Sn$_{2}$SeTe (R$\bar{3}$m), neutral Sn monovacancy ($\mathrm{V_{Sn}}$), 28 atoms per supercell, pure elements as reference / r²SCAN (remark: doubtful: it includes the strain energy of another functional's geometry) / E$_{form}$: 0.4 eV
tetragonal hafnium oxide, neutral O monovacancy ($\mathrm{V_{O}}$), O-rich chemical potentials, 24 atoms per supercell, biaxial ε$_{∥}$ = -3% in (001) / GGA-PBEsol (remark: doubtful) / E$_{form}$: 6.1 eV
ruthenium dioxide (P4$_{2}$/mnm), neutral O self-interstitial ($\mathrm{O_{i}}$), 24-atom host supercell, Ru-rich regime / MACE-MPA-0 (machine-learned potential) / E$_{form}$: 4.1 eV
TiVO3 (R3c), neutral Ti-on-V antisite, 40-atom cell, from the pure elements / GGA-PBEsol (remark: not the ground state; doubtful) / E$_{form}$: -1.7 eV
Sn$_{2}$SiGe$_{3}$ (P3m1), neutral Ge self-interstitial ($\mathrm{Ge_{i}}$), 24 atoms per supercell, pure elements as reference / SevenNet-0 (machine-learned potential) / E$_{form}$: 1.4 eV
Si$_{7}$C$_{3}$Ge$_{4}$ (R3m), neutral Si monovacancy ($\mathrm{V_{Si}}$) (site 4 of 7), 42 atoms per supercell, pure elements as reference / GGA-PBEsol (remark: doubtful) / E$_{form}$: 0.4 eV
Zr$_{3}$Ag$_{4}$Ge$_{2}$ (P31m), neutral Ag monovacancy ($\mathrm{V_{Ag}}$) (9-fold site), 27 atoms per supercell, pure elements as reference / WC (remark: doubtful: it includes the strain energy of another functional's geometry) / E$_{form}$: 0.7 eV
Li2AgIn2 (R3m), neutral Li vacancy (8-fold site), 35-atom cell, from the pure elements / r²SCAN / E$_{form}$: 0.6 eV
InGaSSe (R3m), neutral S monovacancy ($\mathrm{V_{S}}$), 28 atoms per supercell, pure elements as reference / MACE-MPA-0+D3(BJ) (machine-learned potential) / E$_{form}$: 3.0 eV
MgCdZnO$_{3}$ (P3m1), neutral Cd-on-Mg antisite ($\mathrm{Cd_{Mg}}$), 24 atoms per supercell, pure elements as reference / r2SCAN+rVV10 (remark: doubtful: it includes the strain energy of another functional's geometry) / E$_{form}$: 3.7 eV
Ta$_{2}$As$_{3}$P (Cm), neutral N at an interstitial site ($\mathrm{N_{i}}$), 36 atoms per supercell, pure elements as reference / GGA-PBEsol / E$_{form}$: 1.6 eV
MgZnO2 (P3m1), neutral O vacancy (site 1 of 6), 48-atom cell, from the pure elements / r²SCAN / E$_{form}$: 7.3 eV
zinc-blende GaSb (F-43m), neutral Sb vacancy, 32-atom cell, Sb-rich / PBEsol+D3(BJ) (remark: doubtful: it includes the strain energy of another functional's geometry) / E$_{form}$: 3.2 eV
MgScAlO$_{4}$ (R3m), neutral Sc-on-Mg antisite ($\mathrm{Sc_{Mg}}$), 28 atoms per supercell, pure elements as reference / GGA-PBEsol / E$_{form}$: 0.6 eV
cubic Laves phase YIr$_{2}$, neutral H at an interstitial site ($\mathrm{H_{i}}$), 24-atom host supercell, Y-rich regime / PET-OMAD-S (machine-learned potential) / E$_{form}$: 0.1 eV
Ga3AlAs4 (P3m1), neutral Al-on-Ga antisite (site 2 of 3), 32-atom cell, from the pure elements / PET-OMat-S (machine-learned potential) / E$_{form}$: -0.3 eV
Sc$_{2}$Ge$_{2}$Te$_{5}$ (P$\bar{3}$m1), neutral Te monovacancy ($\mathrm{V_{Te}}$) (next to 3 Ge and 3 Sc), 36 atoms per supercell, pure elements as reference / rev-vdW-DF2 / E$_{form}$: 2.5 eV
In$_{2}$GaAlO$_{6}$ (P$\bar{6}$m2), neutral Al-on-In antisite ($\mathrm{Al_{In}}$), 30 atoms per supercell, pure elements as reference / MACE-MPA-0 (machine-learned potential) / E$_{form}$: -2.8 eV
GeSi$_{3}$ (P3m1), neutral Ge monovacancy ($\mathrm{V_{Ge}}$), Si-rich chemical potentials, 36 atoms per supercell, biaxial ε$_{∥}$ = -1.5% in (0001) / LDA (remark: doubtful: it includes the strain energy of another functional's geometry) / E$_{form}$: 3.5 eV
MgZnGe$_{2}$O$_{6}$ (R3), neutral Ge-on-Mg antisite ($\mathrm{Ge_{Mg}}$), 40 atoms per supercell, pure elements as reference / MACE-MPA-0 (machine-learned potential) / E$_{form}$: 4.7 eV
GeBiSb$_{3}$Se$_{7}$ (P3m1), neutral Se monovacancy ($\mathrm{V_{Se}}$) (site 5 of 7), 36 atoms per supercell, pure elements as reference / LDA (remark: doubtful: it includes the strain energy of another functional's geometry) / E$_{form}$: 2.3 eV
Al$_{3}$GaN$_{4}$ (Pm$\bar{3}$m), neutral N-on-Al antisite ($\mathrm{N_{Al}}$), 32 atoms per supercell, pure elements as reference / PBE+D3(BJ) (remark: doubtful: it includes the strain energy of another functional's geometry) / E$_{form}$: 9.0 eV
CdZn$_{2}$S$_{2}$Se (P3m1), neutral S monovacancy ($\mathrm{V_{S}}$) (next to 1 Cd and 3 Zn), 24 atoms per supercell, pure elements as reference / PET-OMat-S (machine-learned potential) / E$_{form}$: 3.1 eV
HfWO$_{5}$ (Pm), neutral O monovacancy ($\mathrm{V_{O}}$) (site 5 of 5), 28 atoms per supercell, pure elements as reference / PW91 (remark: doubtful: it includes the strain energy of another functional's geometry) / E$_{form}$: 3.6 eV
In3GaP4 (P-4m2), neutral Ga vacancy, under +1.6% of biaxial strain in the (001) plane (on the ordered crystal's own axes), 32-atom cell, from the pure elements / MACE-MPA-0 (machine-learned potential) / E$_{form}$: 2.8 eV
Ag$_{2}$GaVTe$_{4}$ (I$\bar{4}$), neutral Ag monovacancy ($\mathrm{v_{Ag}}$) (site 2 of 2), 32 atoms per supercell, pure elements as reference / LDA / E$_{form}$: 0.1 eV
HfSnS4 (P-3m1), neutral Hf vacancy, 24-atom cell, from the pure elements / PBE+D3(BJ) / E$_{form}$: 8.1 eV
LiBa3Ru2O9 (P63/mmc), neutral O vacancy (6-fold site), 30-atom cell, from the pure elements / MACE-MPA-0 (machine-learned potential) (remark: not the ground state) / E$_{form}$: 2.3 eV
CdZn$_{5}$S$_{6}$ (P3m1), neutral S monovacancy ($\mathrm{V_{S}}$) (site 2 of 6), 48 atoms per supercell, pure elements as reference / LDA (remark: doubtful: it includes the strain energy of another functional's geometry) / E$_{form}$: 4.2 eV
CdZnO2 (P-4m2), neutral Zn interstitial, 32-atom cell, from the pure elements / SevenNet-l3i5 (machine-learned potential) / E$_{form}$: 1.1 eV
Cu$_{2}$GaAlSe$_{4}$ (I$\bar{4}$), neutral Ga monovacancy ($\mathrm{V_{Ga}}$), 40 atoms per supercell, pure elements as reference / GGA-PBE (remark: doubtful: it includes the strain energy of another functional's geometry) / E$_{form}$: 2.1 eV
SnSiGeO$_{6}$ (P1), neutral O monovacancy ($\mathrm{V_{O}}$) (site 5 of 6), 27 atoms per supercell, pure elements as reference / SevenNet-0 (machine-learned potential) / E$_{form}$: 4.4 eV